Calculated properties

We ran r2SCAN+rVV10 on CO₂ adsorption on NH₂- and H-covered Si(100)-2×1, one NH₂ and one H per dimer, all NH₂ on the same side of the row (molecular adsorbate, areal density 0.85 nm⁻²) (remark: not checked against measurements; at best metastable, as a reacted form is lower in r2SCAN+rVV10) and found that its E_slab+ads − E_slab − E_ads,free is -0.26 eV.